Calculated properties

compound; system; method; remark; log10 of the rate constant of desorption of the gaseous product in s⁻¹ (250 °C)
amorphous SiO₂ surface bearing 4.1 OH groups per nm²; "reaction O-H* + Ru(EtCp)2 → O-Ru(EtCp)* + EtCpH (Ru(EtCp)2 = bis(ethylcyclopentadienyl)ruthenium) at a full inhibitor layer of 1,3-diisopropylimidazol-2-ylidene (bound by IiPr + H* → C9H17N2*; 0.7 per nm²), supercell area 1.45 nm², p_gas = 10 Pa"; transition-state theory on optB88-vdW//r2SCAN+rVV10; "not checked against measurements; one patch of a glass that a learned potential made; the slab has a lower form; with estimated vibrations"; 0.9